Task: estimate the DFT-r2SCAN result for an In atom (bonded to 6 O; 3.00 Å from the defect) at an O vacancy with one H 3.1 Å away (charge -1; as H on metal; the missing O was bonded to 3 In; the metals nearest to the vacant site are In at 1.5 Å, In at 2.1 Å, In at 2.4 Å, Zn at 2.4 Å and In at 3.6 Å) in amorphous indium-zinc oxide (2:1 In:Zn) (remark: such values missed their lab check, which had only other elements; a learned potential made the glass; it may ionize in a larger cell; metals trap two of the electrons, and in HSE06 such forms are almost never as stable as charge +1; includes a lasting rearrangement of the glass).
Answer: ¹¹⁵In quadrupolar coupling constant C_Q -206 MHz and electric field gradient asymmetry parameter 0.71

Q: What does LDA on r2SCAN+rVV10 geometries give for a short-circuited metal-insulator-metal stack (metal: Mo(110), insulator: wurtzite Al0.67Sc0.33N(0001)) (8 cation planes thick, ordered alloy with zigzag chains of the rarer cation, bcc Mo strained to fit the film, single domain, with Si in place of all the outermost cations at its top interface, polarized away from the top interface) (remark: not checked against measurements; an interface reacted)?
A: The out-of-plane electric field Ez inside the film (negative if antiparallel to P) is 3.0 MV/cm.

Task: estimate the PBEsol on HSE06 geometries result for Be on Si's site next to interstitial H in 4H-SiC in P63mc (4H polytype, charge 0, spin 1/2, on the quasi-cubic site of Si, about C1 symmetry, nucleus: Si with 4 C at 1.87 to 1.90 Å, 1.87 Å from the atom with the most spin) (remark: the isotropic part lacks core polarization).
Answer: A_iso(²⁹Si) 7.45 MHz and anisotropic ²⁹Si hyperfine constant b (A∥ = a + 2b) -0.59 MHz

Q: What does r2SCAN molecular dynamics give for the recoil ejection of OSiF3 from the surface of α-cristobalite SiO2(101) with 4.9 F per nm², then modified (O replaced by 2 F: 3.7 per nm²) (kick along the outward normal to the group OSiF3 as a whole, which has 1 O-Si bond to the surface and whose O lies 2.54 Å below the highest atom, 1.63 nm² cell at 0 K) (remark: not checked against measurements)?
A: The est. post-escape outward K.E. of OSiF3 (recoil energy 13.1 eV) is 0.44 eV, the est. post-escape outward K.E. of OSiF3 (recoil energy 13.81 eV) is 1.98 eV and the est. post-escape outward K.E. of OSiF3 (recoil energy 14.57 eV) is 2.89 eV.

Q: What does r2SCAN ΔSCF on r2SCAN+rVV10 geometries give for a Si atom (bonded to 3 C and Cl) of intact adsorbed SiMe3Cl on bare Ta(110) slab (coverage 0.81 per nm²) (remark: its lab check passed, but had no case like this; at best metastable, as a reacted form is lower; a charge-transfer final state, so the main line may lie higher)?
A: The Si 2p3/2 core-level binding energy (CLBE, Fermi-level reference, aligned to one measured peak) is 101.28 eV.

Q: What does HSE06-D3(BJ)//r2SCAN+rVV10 give for the etch step Cl2(g) → Cl (on 1 S) + Cl (on 1 Zn) (Cl2 breaking its Cl-Cl bond) on zinc-blende-structure ZnS(110), clean (1.22 nm² cell) (remark: not checked against measurements)?
A: The reactant adsorption energy before reaction (negative means binding) is -0.42 eV and the reaction energy from the separated reactants to the product is -0.85 eV.

Task: estimate the HSE06-D3(BJ)//r2SCAN+rVV10 result for the reaction ZnCl* + F* → Zn vacancy + ZnFCl(g) at a top Zn atom (originally bonded to 5 F) on ZnF2 (101) surface (1.32 nm² cell) (remark: not checked against measurements).
Answer: etch product desorption energy 3.25 eV

Q: What does r2SCAN on r2SCAN+rVV10 geometries give for the reaction Y-O + H2 → Y-H + H-O of one molecule with one Y-O bond in Y2O3 in the amorphous state (at one 2.29 Å bond picked for a low transition state, with the attacked Y bonded to 6 O, and the leaving O to 3 Y at angles of 104° and 151° to the bond) (remark: barely checked against measurements; a learned potential made the glass; probably about 0.2 eV too low, to judge by coupled cluster on molecules; the search is unsure in glasses with a metal; the attacked bond doesn't fully break)?
A: The transition-state energy relative to the gas-phase molecule and pristine glass is 0.38 eV.

Task: estimate the ωB97M-V//r2SCAN+rVV10 result for OH adsorbed on GaN(0001), with three Cl for every four top Ga atoms (coverage 0.95 per nm², reacted: its O on 2 Ga, Cl came loose from the slab, and in the surface 3 Ga-Cl bonds opened) (remark: not checked against measurements; the slab has an unscreened polarization field; other products may be lower).
Answer: reactive chemisorption energy, gas-phase reference (negative = exothermic) -1.31 eV

Task: estimate the r2SCAN+rVV10 result for an isolated slab with 8 metal-atom layers built from bulk P42/nmc ZrO2 in the (112) orientation (indexed on a 3.6 × 3.6 × 5.2 Å cell, bare) (remark: not checked against measurements; it may have no barrier to the lower form; only metastable; the k-mesh can miss a band edge).
Answer: EA (bulk band edge, mean of both faces) 2.51 eV

Q: What does HISS give for V_C near the interface of SiO2 on the 4H polytype of SiC, (1-100) face (1.2 Å into the 4H-SiC from interface 2, at a site bonded to 4 Si) (remark: one site in one model; a metastable level in HSE06; the same calculation in HSE06 missed its lab check)?
A: The trap energy ET − EV for the +1/0 transition, with EV of 4H-SiC is 1.73 eV and the trap energy ET − EV for the 0/-1 transition, with EV of 4H-SiC is 3.40 eV.

Q: What does HSE06-D3(BJ)//r2SCAN+rVV10 give for the reaction Sn* + 4 F* + 3 Hdmae(g) → Sn vacancy + SnF(dmae)3(g) + 3 HF(g) (dmae = 2-dimethylaminoethoxide) at a top Sn atom (originally bonded to 5 O and 1 F) on fluorinated rutile SnO2(110) surface with F coverage of 9.3 nm⁻² (1.29 nm² cell) (remark: r2SCAN+rVV10 missed its lab check on which materials etch; sensitive to the slab's thickness)?
A: The overall energy of reaction per atom etched is 5.08 eV.

Q: What does HSE06 at r2SCAN's lattice give for the complex formed by Zn incorporated on the Al sublattice and C incorporated on the O sublattice in α-Al2O3 (charge +1, C1 symmetry)?
A: The ⟨d(C–O)⟩ over 2 O neighbors of the defect C is 1.530 Å.

Q: What does LAK on r2SCAN geometries give for an In atom (bonded to 6 O; 3.23 Å from the defect) at an O vacancy with one H 3.6 Å away (charge -1; as H on metal; the missing O was bonded to 3 In and 1 Zn; the metals nearest to the vacant site are In at 1.7 Å, In at 2.0 Å, In at 2.3 Å, In at 3.5 Å and In at 3.9 Å) in amorphous In-Ga-Zn oxide (In:Ga:Zn = 10:1:1) (remark: such values missed their lab check, which had only other elements; a learned potential made the glass; it may ionize in a larger cell; metals trap two of the electrons, and in HSE06 such forms are almost never as stable as charge +1)?
A: The ¹¹⁵In quadrupolar coupling constant C_Q is -179 MHz.

Q: What does r2SCAN+rVV10 give for GaAs(110) + 1.5 H/nm² (adsorbed on the bare surface) (1.35 nm² cell) (remark: from a provisional projection)?
A: The mean H-Ga ICOHP for added H bonded to 1 Ga is -5.86 eV and the avg. H-Ga bond order from ICOBI, added H on 1 Ga is 0.91.

Q: What does DFT-r2SCAN give for an interstitial W atom in a-SiOₓ (x = 1.5) (charge +1, Fermi level at mid-gap, mean over cells' lowest sites) (remark: not checked against measurements; the glass is a bond-switching model)?
A: The solution energy with bulk tungsten as the reference state is 5.30 eV and the solution energy (atomic W reference) is -2.62 eV.

Task: estimate the PBEsol on r2SCAN+rVV10 geometries result for a free-standing (111) film of 6 cation layers cut from monoclinic (P21/c) ZrO2 (bare, doped with 2 Y for Zr and 1 O vacancy per 49 Å² cell, dopants in the outermost cation layer) (remark: the same calculation in r2SCAN+rVV10 missed its lab check).
Answer: E_seg (vs. film center, negative = favorable) -0.787 eV per Y

Task: estimate the DFT-PBEsol result for Pd5/Al(111) (unreacted with the surface) (remark: the same calculation in r2SCAN+rVV10 missed its lab check; a larger cell may hold a lower, longer shape; rests on an intact structure that is metastable against reacting with the surface).
Answer: E_upright/heaped − E_flat 1.42 eV

Task: estimate the DFT-r2SCAN result for Sb on Si's site near the interface of Si4O5N2 on Si(001) (1.2 Å into the amorphous Si4O5N2 from interface 2, at a site bonded to 1 N + 3 O, Fermi level at the VBM of Si, against rhombohedral Sb and Si) (remark: one site in one model; not converged with the cell's size; not checked against measurements).
Answer: E^f (q = +1) 4.41 eV and E^f (q = 0) 4.93 eV

Task: estimate the PBEsol on r2SCAN geometries result for an Ge atom inserted into amorphous Ru46W28N26 (relaxed from the largest voids, mean over sites) (remark: the same calculation in r2SCAN missed its lab check; a learned potential made the glass; other atoms move most in some hops; single hops understate the barrier to diffusion).
Answer: single-hop diffusion barrier, easiest hop 1.40 eV

Q: What does B3LYP-D4/C-PCM give for the second intermediate in the aqueous cleavage of the Si-P bond of SiH2(OH)-PH2 (a cluster model of phosphorus-doped silicon) by NH2O⁻ (3 further explicit waters, etchant at 1 mol/L, associative path; at this point: with the bond broken and a new group on the center)?
A: The Si–P_LG distance (LG: leaving group) is 4.216 Å.

Q: What does DD-PBE0 on HSE06 geometries give for the complex formed by Ti incorporated on the Hf sublattice and F incorporated on the O sublattice in hafnon (HfO4Si) (charge -1, spin 1, about Cs symmetry, nucleus: Si with 4 O at 1.60 to 1.63 Å, 3.51 Å from the atom with the most spin)?
A: The integrated spin magnetization in the atom's Voronoi volume is 0.004 electrons.

Task: estimate the LAK on r2SCAN geometries result for an O atom (bonded to 4 In; 3.65 Å from the defect) at interstitial H (charge +1; as a hydroxyl; nearest metals In at 2.5 Å, In at 2.5 Å, In at 2.8 Å, In at 3.0 Å and In at 3.1 Å) in amorphous indium-gallium oxide (2:1 In:Ga) (remark: such values missed their lab check; a learned potential made the glass).
Answer: ¹⁷O quadrupole coupling C_Q (eQV_zz/h) 1.80 MHz

Task: estimate the one-shot HSE06 on r2SCAN+rVV10 orbitals and geometries result for a free-standing (111) film of 6 cation layers cut from monoclinic (P21/c) Hf0.5Zr0.5O2 (Hf and Zr in alternate planes, bare, doped with 1 Ti for Hf per 49 Å² cell, dopants in the outermost cation layer) (remark: the same calculation in r2SCAN+rVV10 missed its lab check).
Answer: E_seg (vs. middle of the film, negative = favorable) -0.440 eV per Ti